crystal	case	method	A_iso(¹³C) [MHz]	dipolar part of the ¹³C hyperfine interaction, (A∥ − A_iso)/2 [MHz]	net spin within the atom's Voronoi cell [electrons]
4H-SiC	Cu_Si center, 4H polytype, charge +1, spin 1, on the hexagonal site of Si, about C1 symmetry, nucleus: C with 3 Si at 1.87 to 1.90 Å and 1 Cu at 2.00 Å, 3.3 Å from the atom with the most spin	DD-PBE0 on HSE06 geometries	13.8	10.7	0.231